Simulation summary

amorphous InGaZnO4 (cooled at 270 K/ps), O atom (bonded to 1 In, 1 Ga and 2 Zn at 1.91 to 2.18 Å), defect-free, quenched sample 7 / r²SCAN with semicore states (remark: such values missed their lab check; a learned potential made the glass) / quadrupole coupling C_Q of ¹⁷O 2.14 MHz